First-principles data

compound	symmetry	theory	surface energy [J/m²]
CdGeIn2N4(120) slab	Pmn21, #31	DFT-r2SCAN	1.5